Calculated properties

B1 RbCl by r2SCAN meta-GGA -> melting point 873.1 K; vs experimental value: melting point 715 °C
Ge2Si5C (space group Pmm2), +5.4% shear strain between [010] and [001] by GFN1-xTB (tight binding) -> theoretical band gap 0.00 eV